Computed values

D03 Mg3Y
functional: r²SCAN
avg. Bader charge (Y): 0.86 e
avg. Bader charge (Mg): -0.29 e

Np2MnNiS5 [Cmc21]
functional: r²SCAN
ΔEf: -1.52 eV/atom

Pu2RbF8 [C2/m]
functional: r2SCAN+U
Vzz at the Rb nucleus: 0.83 ×10²¹ V/m²
ηQ(Rb): 0.92
absolute value of eQV_zz/h at the rubidium nucleus: 2.68 MHz
highest ν_NQR(Rb): 1.51 MHz

Rh4NbTi3 [Pmma]
functional: r²SCAN
bare plasma frequency ωpl: 3.74 eV
rms electron group velocity at EF: 3.06 ×10⁵ m/s
resistivity–mean free path product (ρλ): 11.7 ×10⁻¹⁶ Ω m²
ωp,min: 3.51 eV
largest intraband plasma frequency: 4.15 eV
ρλ along the most favorable axis: 9.82 ×10⁻¹⁶ Ω m²

HfZrAl6 [I4mm]
functional: r²SCAN
unscreened plasma energy of the conduction electrons: 4.56 eV
lowest principal unscreened plasma frequency: 3.59 eV
energy of the lowest-lying plasmon: 16.54 eV
αs (opaque sample): 43 %
light transmittance τv of a 10 nm layer: 16 %
hyperbolic spectral bandwidth Δ(ħω): 0.00 eV

Np2CaSrO8 [C2/m]
functional: r2SCAN+U
electron occupation of the 6d subshell per neptunium atom: 1.6
normalized first moment of the occupied Np 6d projected density of states about the VBM: -4.03 eV
electron occupation of the 5f subshell per neptunium atom: 3.6
normalized first moment of the occupied Np 5f projected density of states about the VBM: -1.95 eV
electron occupation of the 2p subshell per oxygen atom: 4.7
normalized first moment of the occupied O 2p projected density of states about the VBM: -2.79 eV

HfZrZn [Fmmm]
functional: r²SCAN
hyperbolic spectral bandwidth Δ(ħω): 0.00 eV
average interband ε₂ between 800 and 2500 nm: 52

SrEuH2Br2 [P4mm]
functional: r²SCAN
ΔE to next VB (same spin): 0.00 eV